At the r²SCAN+rVV10 with HSE06 band edges level, bct In (101)/cubic BAs (111)B (remark: this method failed a lab check: a barrier's change between two metals on one substrate) shows an n-type Schottky barrier height of 1.53 eV and a p-type Schottky barrier height of 0.229 eV.
According to r²SCAN+rVV10, TeO₂/GaSe bilayer has a binding energy E_b of 13.4 meV Å⁻², a separation between the two sheets of 3.20 Å and an interfacial dipole step ΔV of -0.0261 eV.
At the r2SCAN meta-GGA level, Mg₃Pt on a HfO₂ substrate (remark: a learned potential made the glass) shows a Φ_m of the separated electrode of 3.41 eV.
At the HSE06 + spin-orbit coupling level, the junction between In₀.₂₅Ga₀.₇₅As₀.₃₁₂₅Sb₀.₆₈₇₅ and InAlSb (In fraction 0.25), pseudomorphic on InAs(001) shows a band offset CBM(In₀.₂₅Al₀.₇₅Sb) − CBM(In₀.₂₅Ga₀.₇₅As₀.₃₁₂₅Sb₀.₆₈₇₅) of 0.782 eV, a band offset VBM(In₀.₂₅Ga₀.₇₅As₀.₃₁₂₅Sb₀.₆₈₇₅) − VBM(In₀.₂₅Al₀.₇₅Sb) of 0.108 eV, a theoretical energy gap of In₀.₂₅Ga₀.₇₅As₀.₃₁₂₅Sb₀.₆₈₇₅ of 0.336 eV and a theoretical energy gap of In₀.₂₅Al₀.₇₅Sb of 1.23 eV.
At the r2SCAN meta-GGA level, LiTa₆C₆F₂ (#115) shows a D_calc of 11.75 g cm⁻³, a signed distance to the hull of all other phases (positive above) of 44 meV atom⁻¹, a cohesive energy per atom of 7.65 eV atom⁻¹ and a DOS(E_F) of 0.19 per eV per atom.
At the r²SCAN+rVV10 level, P4/nmm WO3(001) on Ia-3 Lu2O3(100) shows an interface separation energy of 1.26 J/m², a minimum interfacial distance of 1.89 Å and an interface dipole barrier of 0.368 eV.
According to r²SCAN+rVV10 with HSE06 band edges, a rhombohedral BaNiF₆ (101̄0)/monoclinic HfZrO₄ (001) [ferroelectric hafnia (100)] heterostructure has a band offset VBM(BaNiF₆) − VBM(HfZrO₄) of -2.43 eV and a band offset CBM(BaNiF₆) − CBM(HfZrO₄) of -4.17 eV.
At the r²SCAN+rVV10 with HSE06 band edges level, a trigonal MgCl₂ (0001)/tetragonal HgI₂ (001) heterostructure shows a band offset VBM(MgCl₂) − VBM(HgI₂) of -2.70 eV and a band offset CBM(MgCl₂) − CBM(HgI₂) of 2.53 eV.
At the r²SCAN+rVV10 level, hexagonal InGaO₃ (112̄0) with a cubic PbF₂ (110) overlayer shows an interface separation energy of 1.01 J/m², a minimum interfacial distance of 1.93 Å and an interface dipole barrier of -0.265 eV.
At the r²SCAN+rVV10 with HSE06 band edges level, a cubic KBr (110)/wurtz-stannite AgCd₂GaS₄ (100) heterostructure shows a band offset VBM(KBr) − VBM(AgCd₂GaS₄) of -1.48 eV and a band offset CBM(KBr) − CBM(AgCd₂GaS₄) of 1.81 eV.
According to r²SCAN+rVV10, a Cr (110)/La-terminated La₂SiO₅ (010) stack has a separation between the metal and substrate slabs of 1.38 Å.
At the r²SCAN+rVV10 level, monoclinic MnPS₃ (001) with an α-CaF₂ (111) overlayer shows an interface separation energy of 0.225 J/m², a minimum interfacial distance of 3.01 Å and an interface dipole barrier of 0.0797 eV.